Simulation summary

formula & symmetry & system & theory & remark & result \\
\hline
Ga3InTeSe3 & No. 8 & - & MACE-MPA-0+D3(BJ) (machine-learned potential) & - & enthalpy of formation -0.48 eV atom⁻¹ \\
NiAs-type IrSn & - & substitutional Bi impurity at the Ir site, 8.33% Bi doping & OFR2 & - & mean density of states in a window of roughly ±0.4 eV centred on E_F 0.509 states/eV per atom \\
Sn2PdAg3Zr2 & No. 224 & - & HISS & doubtful: the cell and its end members may not have kept one structure & energy relative to the composition-weighted average of ZrPd2Sn and ZrAg2Sn in their Fm-3m forms -11.88 meV per atom \\
K2B2S7 & P-1 & neutral S vacancy (site 3 of 4), 44-atom cell, from the pure elements & DFT (r2SCAN) & - & formation energy E_f 0.67 eV \\
NiWTi2(110) surface & No. 123 & 8.8-Å-thick slab & r²SCAN+rVV10 & - & mean density of states in a window of roughly ±0.2 eV centred on E_F 1.139 states/eV per atom \\
CsCl-type RuSi & - & - & DFT (PBEsol) & - & mean density of states in a window of roughly ±0.4 eV centred on E_F 0.153 states/eV per atom \\
GaAl4P4As & Cm & neutral P vacancy (site 1 of 4), 30-atom cell, from the pure elements & DFT (LDA) & doubtful & formation energy E_f 4.25 eV \\
ordered Sn0.2Ge0.8 & No. 12 & neutral vacancy on the germanium sublattice (VGe) (site 3 of 4), 30-atom host supercell & DFT (r2SCAN) & - & mean radial shift ⟨Δr⟩ of the defect's first neighbours (negative if inward) -0.585 Å; displacement d_max of the most displaced host atom 2.085 Å \\